Computed values

Q: What does hybrid DFT (HSE06) give for a Si(B) center in h-BN (total spin moment of 0 μB in the +1 charge state and 1 μB in the 0 charge state) (remark: one vibration describes it poorly; such values missed their lab check)?
A: The S (q = +1, from the q = 0 geometry) is 41, the effective phonon energy at charge +1, +1/0 configuration coordinate is 43 meV, the effective phonon energy at charge 0, +1/0 configuration coordinate is 26 meV and the emission bandwidth at 0 K for hole capture by a center of charge 0 is 0.45 eV.

Q: What does RPBE//r²SCAN+rVV10 give for the reaction S(g) → S(surface) on initially bare 4H-SiC(11-20) slab + 14.9 S nm⁻² (1.07 nm² supercell) (remark: r2SCAN+rVV10 missed its lab check on metals; a rebuilt layer, which a real surface needn't reach)?
A: The mean energy of reaction for building up this coverage from zero is -3.32 eV.

Q: What does LDA + Kubo-Greenwood on PBEsol geometries give for randomly placed Ir atoms on Rh sites in Rh (Fm-3m, No. 225) (mean over directions with stationary atoms, 5.8 defects for every 100 sites of the host lattice) (remark: the extrapolation to zero broadening is over 20% unsure; may be somewhat high, as the method gives the perfect crystal a resistivity too; spin-orbit coupling, which is left out, would probably raise it)?
A: The electrical resistivity in the T → 0 limit is 1.2 uOhm cm and the concentration-normalised residual resistivity of the defects is 0.21 μΩ cm per % of sites.

Q: What does harmonic transition-state theory on r²SCAN+rVV10//rev-vdW-DF2 give for Si2H6* → SiH3SiH2* + H* on the Si-terminated NiSi2(111) surface with 1.7 PF3/nm² preadsorbed (supercell area of 1.15 nm²) (remark: the same calculation in rev-vdW-DF2 missed its lab check on clean surfaces' barriers)?
A: The log10(k_f/s⁻¹) at 200 °C is 6.8, the log10(k_f/s⁻¹) at 300 °C is 7.7, the log10(k_f/s⁻¹) at 400 °C is 8.3 and the log₁₀ of the reaction probability per gas-surface collision at 300 °C, without blocking by the layer is -4.2.

Q: What does rev-vdW-DF2 give for CH3CH2CH* → CH3CH2C* + H* on the Al-terminated D0₂₃ ZrAl3(110) surface (remark: this method missed its lab check)?
A: The transition-state energy relative to the adsorbed reactant is 1.12 eV.

Q: What does DFT (r2SCAN) give for CoSi2 (Fm-3m, No. 225) (cubic fluorite, shear plane (110), shear direction [001], all other σ_ij = 0)?
A: The Cauchy shear stress at 1.4% shear strain is 1.41 GPa, the Cauchy shear stress at 3.5% shear strain is 3.51 GPa, the Cauchy shear stress at 7% shear strain is 6.47 GPa and the Cauchy shear stress at 10.5% shear strain is 8.46 GPa.

Task: estimate the HSE06 on r²SCAN+rVV10 geometries result for Na/Sc co-substituted wurtzite ZnO with cation-site fractions of 8.33% Na and 8.33% Sc (cell relaxed to zero stress, single Zn40Na4Sc4O48 SQS, all units switched together via the layered hexagonal phase) (remark: not checked against measurements).
Answer: transition-state energy for polarization switching, relative to the initial polar state 71.0 meV per formula unit

Task: estimate the hybrid DFT (HSE06) result for Si on Hf's site near the interface of monoclinic HfO2(001) on amorphous SiO2 (interface 1, 3.9 Å deep in monoclinic HfO2, 7 bonds to O) (remark: one site in one model; this method missed its lab check).
Answer: 29Si isotropic hyperfine interaction at the main spin-bearing atom, charge state -1 -1513.2 MHz

Q: What does DFT (r2SCAN) give for C on Si's site in β-Si3N4 (P63/m) (net spin 0 μB at charge -2 and 1 μB at charge -3) (remark: one charge is never the lowest (negative U); one vibration describes it poorly; from an extrapolated curve; such barriers missed their lab check, and real ones can be far lower)?
A: The activation barrier for capture of an electron at charge -2, Marcus model is 0.36 eV.

Q: What does HSE06 on r²SCAN+rVV10 geometries give for ZB AlN containing 25% zinc and 8.33% molybdenum (cation basis) (stress-free, Al32Zn12Mo4N48 SQS supercell, one configuration) (remark: not checked against measurements; an electronic state is unsure)?
A: The VBO vs. wurtzite phase, anion-site alignment is -0.37 eV and the conduction-band offset relative to the wurtzite phase, aligned at the anions is 0.42 eV.

Task: estimate the hybrid DFT (HSE06) result for a single O vacancy near where noncrystalline Al2O3 meets the (11-20) face of ZnO (in ZnO, 2.4 Å from interface 2, bonded to 4 Zn atoms) (remark: one site in one model).
Answer: M_tot (spin) for charge state +2 0.00 μB and minimum Zn–Zn distance across the vacancy (q = +2) 3.34 angstrom

Task: estimate the DFT (r2SCAN) result for the Si vacancy near the interface of a SiO2 layer on 4H-SiC(11-20) (in 4H-SiC, 2.3 Å from interface 1, site coordinated by 4 C) (remark: one site in one model; shallow levels aren't counted; the defect moves or rebonds away from this site; its rebonding leaves an atom further out short of a bond; a broken-symmetry spin state).
Answer: lowest-formation-energy charge state with the Fermi level at the valence band edge of 4H-SiC 2 e and stable defect charge in the n-type limit (E_F = E_CBM) of 4H-SiC -2 e

Q: What does r²SCAN+rVV10 give for ferroelectric t-PbZr0.5Ti0.5O3(001) (P4mm) between (001)-oriented nickel plates with no voltage across them (16 cation planes thick, ending in (Zr,Ti)O2 below and PbO above, ordered alloy, fcc Ni strained to fit the film, single domain, polarized toward the top interface, at the interface that the polarization points away from) (remark: not checked against measurements)?
A: The out-of-plane separation Δz between the film's outermost cations and the electrode's terminating plane is 2.30 angstrom, the vertical buckling in the electrode's terminating layer at the interface is 0.52 angstrom, the net Bader charge on the half of the electrode adjacent to the interface is 2.59 e/nm², the mean magnetic moment in the electrode's first plane is 0.82 μB, the mean Bader charge on the outermost oxygen atoms of the film is -1.22 e and the greatest out-of-plane protrusion of the film's O atoms past its interfacial cation layer is 0.34 angstrom.

Task: estimate the r²SCAN with semicore states result for an In atom (bonded to 6 O at 2.03 to 2.34 Å) in a-InGaO (In:Ga = 2:1) (quenched, defect-free, sample ID 4) (remark: such values missed their lab check, which had only other elements; a learned potential made the glass; the sign means little, as η is near 1).
Answer: ¹¹⁵In NQCC (C_Q) 223 MHz

Task: estimate the RPBE//r²SCAN+rVV10 result for the ligand transfer F* + SOCl2 → Cl* + SOFCl, which hands Cl to a top Li atom (originally bonded to 5 F) on LiF(100) (1.18 nm² cell) (remark: not checked against measurements).
Answer: binding energy of the reactant on the surface before reaction (negative if bound) 0.21 eV, ΔE (separated reactants → separated products) 0.46 eV, reaction energy from the separated reactants to the adsorbed products, before desorption 0.60 eV and E_des(product) -0.14 eV

Task: estimate the r²SCAN on r²SCAN+rVV10 geometries result for O substituting for N at the 180° domain wall on (11-20) in wurtzite GaN ((11-20) armchair IDB, defect in the +1 charge state, 114 Å² of wall per defect, wall constrained to stay flat while moving) (remark: not checked against measurements; uncorrected for its images' field, which can attract the wall).
Answer: domain-wall step barrier through the defect, easier direction 2.111 eV, energy barrier for the DW to step through the point defect, hard direction of motion 2.111 eV, overall barrier to wall passage through the defect, lower-barrier direction 2.421 eV and highest overall energy barrier for domain-wall motion past the defect in the harder direction 2.421 eV

Q: What does DD-r²SCAN give for Au on C's site in C (Fd-3m) (net spin 2 μB at charge +1 and 3 μB at charge 0) (remark: the spin is unsure; such values missed their lab check)?
A: The luminescence band width at 0 K for capture of an electron by the defect with charge +1 is 0.17 eV and the emission bandwidth at 0 K for hole capture by a center of charge 0 is 0.19 eV.

Task: estimate the G0W0@ωB97X-D3(BJ)//ωB97X-D3(BJ) result for gaseous NHSiMe3 (name: trimethylsilylaminyl radical) (remark: not checked against measurements).
Answer: binding energy of occupied level 1 counted down from the HOMO, degenerate levels counted once 10.0 eV, binding energy of occupied level 2 counted down from the HOMO, degenerate levels counted once 10.6 eV, binding energy of occupied level 3 counted down from the HOMO, degenerate levels counted once 11.3 eV, binding energy of occupied level 4 counted down from the HOMO, degenerate levels counted once 11.5 eV, binding energy of occupied level 5 counted down from the HOMO, degenerate levels counted once 12.2 eV and binding energy of occupied level 6 counted down from the HOMO, degenerate levels counted once 13.2 eV

Task: estimate the r²SCAN+rVV10 on rescaled r²SCAN geometries result for P(i) migration in TaN (P-6m2, No. 187) (resting state: P_N + kicked-out N) (remark: not checked against measurements; the small cell strains the interstitial, raising its energy; the small cell strains the saddle, raising its energy; a lower path may have been missed).
Answer: migration energy for three-dimensional diffusion excluding zero-point energy 5.77 eV and activation energy for three-dimensional migration including r2SCAN zero-point energy 5.75 eV

Task: estimate the result of a mean-field microkinetic model on RPBE//rev-vdW-DF2 (worse than guessing on published processes) for thermal ALD of Ru on Ru(10-11) from Ru(C6H6)(chd), then O2, then H2 (doses: 10 Pa for 2 s then 100 Pa for 10 s then 100 Pa for 10 s, with 5 s purges, chd: 1,3-cyclohexadiene) (remark: this model missed its lab check; the model has no sink for the precursor's carbon, so any that stays limits growth; saturation is unsure, as dense layers rebuild the surface; no growth of Ru; that may be false, as this functional puts deposition too far uphill).
Answer: net Ru deposition per ALD cycle at 100 °C 0.00 atoms/nm² and net Ru deposition per ALD cycle at 200 °C 0.00 atoms/nm²

Task: estimate the DD-r²SCAN result for a vacancy of Ga in zinc-blende GaSb (F-43m) (in its lowest form at each charge) (remark: not checked against measurements).
Answer: (-2/-3) CTL above the VBM 0.40 eV, shift per unit pressure of the (-2/-3) defect level measured from the valence band edge, E_T − E_V 9 meV/GPa and pressure coefficient of the energy separation from the (-2/-3) level up to the CBM 136 meV/GPa

Task: estimate the DFT (r2SCAN) result for (Sr, Hf) co-doped layered hexagonal AlN with 8.33% Sr and 8.33% Hf on the cation sites, layers held flat (stress-free, Al40Sr4Hf4N48 SQS supercell, one configuration) (remark: not checked against measurements).
Answer: a lattice parameter 3.409 angstrom and unit-cell edge c 4.352 angstrom

Task: estimate the B2GP-PLYP-D3(BJ)//ωB97X-D3(BJ) result for the gas-phase dissociative ionization e⁻ + AsMe2(OtBu) → AsMe2⁺ + OtBu + 2 e⁻ (remark: not checked against measurements).
Answer: thermodynamic threshold energy at 0 K 11.01 eV

Q: What does harmonic transition-state theory on r²SCAN+rVV10//rev-vdW-DF2 give for SiIOC(CH3)(CHC(CH3)(O))* → SiOC(CH3)(CHC(CH3)(O))* + I* on Sc/Si-terminated ScSi(010) (axes c < a < b) (remark: the same calculation in rev-vdW-DF2 missed its lab check on barriers)?
A: The log10(k_f/s⁻¹) at 200 °C is 11.5, the log10(k_f/s⁻¹) at 300 °C is 11.7, the log10(k_f/s⁻¹) at 400 °C is 11.8 and the log₁₀(k_−1/s⁻¹), reverse step, per site with θ = 1 for each reacting adsorbate, T = 300 °C is 2.7.

Task: estimate the harmonic transition-state theory on optB88-vdW//rev-vdW-DF2 result for the reaction Al(CH3CH(CH2)CH3)3* → Al(CH3CH(CH2)CH3)2* + CH3CH(CH2)CH3* on Al/Ni-terminated NiAl(110) precovered with 1.8 CH3CH(CH2)CH3 per nm² (supercell area of 1.64 nm²) (remark: the same calculation in rev-vdW-DF2 missed its lab check on clean surfaces' barriers; an adsorbed state may be short-lived; may be too fast, as any rise to the separated fragments isn't counted).
Answer: log10(k_f/s⁻¹) at 200 °C 9.4, log10(k_f/s⁻¹) at 300 °C 10.0 and log10(k_f/s⁻¹) at 400 °C 10.3

Q: What does r²SCAN+rVV10//rev-vdW-DF2 give for SiH3 adsorbed on Si-terminated Mo3Si(110) precovered with 17.7 F per nm² (1.35 nm² cell) (remark: the same calculation in rev-vdW-DF2 missed its lab check on clean surfaces; the surface itself rearranges; the layer rearranges into a higher form than its reference, and a lower one may exist)?
A: The formation energy ΔE_f with respect to gaseous SiH4 and H2 is 1.56 eV and the change in adsorption energy relative to the clean surface (positive = weaker binding) is 2.87 eV.

Task: estimate the rev-vdW-DF2 result for Al(C2H5)I2 adsorbed on Al/Cu-terminated η2-CuAl(001) (axes b < c < a) (remark: this method missed its lab check).
Answer: binding energy to the surface (negative if bound) -2.33 eV and formation energy taking Al(s), CH4(g), HI(g) and H2(g) as the reference states -2.86 eV

Q: What does RPBE give for Ti solute at the Σ9 (114)[1-10] STGB in bcc W (with 1.17 solute atoms per square nanometre) (remark: the same calculation in r2SCAN missed its lab check)?
A: The segregation energy at the most favorable segregation site, referenced to the lowest-energy bulk W site (negative means segregation is favorable) is -0.44 eV.

Task: estimate the RPBE//rev-vdW-DF2 result for CH3CH2OH* → CH3CHOH* + H* on Mo(110) precovered with 5.3 I/nm² (supercell area of 1.12 nm²) (remark: the barrier may be too high, as the path starts above the reactants' lowest state).
Answer: E_TS − E(gas-phase reactant) 1.57 eV and change in transition-state energy from the clean surface, with both energies relative to the gas 0.92 eV

Q: What does ωB97M-V/C-PCM//B3LYP-D4 give for the aqueous reaction of the HF2⁻ ion with MoO2(OH)-NHMoO2OH (a model cluster for the oxidised surface of molybdenum nitride) that breaks the Mo–N bond (explicit solvation by 3 further H2O, 1 mol dm⁻³ etchant, mechanism in which the metal first coordinates the new ligand) (remark: this method missed its lab check; includes the metal's uptake of water; the metal may hold too few waters; forms with a further bridge, which can be much lower, were left out)?
A: The free energy of the pre-reaction complex with respect to the isolated reactants at 25 °C is -53.5 kJ/mol, the free energy of the Mo–F bond-forming transition state TS1 relative to the isolated reactants at 25 °C is -28.4 kJ/mol, the Gibbs free energy of the intermediate (bond intact, new non-water ligand on the metal) relative to the separated reactants at 25 °C is -59.0 kJ/mol, the Gibbs energy at 25 °C of the second transition state, where the molybdenum–nitrogen bond breaks, referenced to infinitely separated reactants is -49.5 kJ/mol and the relative free energy of the product complex (PC) at 25 °C, with the sum of the isolated reactants set to zero is -138.6 kJ/mol.

Task: estimate the PBEsol on HSE06 geometries result for a Te(O) center in cubic In2O3 (charge +1, spin 1/2, about C1 symmetry, nucleus: In with 6 O at 2.16 to 2.21 Å, 5.2 Å from the atom with the most spin) (remark: this charge is never the stable one; the isotropic part lacks core polarization).
Answer: ¹¹⁵In isotropic hyperfine constant 102 MHz and anisotropic ¹¹⁵In hyperfine interaction constant b (A∥ = a + 2b) 1.53 MHz

Task: estimate the DFT (r2SCAN) result for C trapped at a vacancy of Ti in RuTi (Pm-3m) (C next to 4 Ru and 1 Ti, including the vacancy's formation, C taken from diamond, removed Ti referred to the pure element) (remark: not checked against measurements).
Answer: heat of solution without zero-point correction 4.93 eV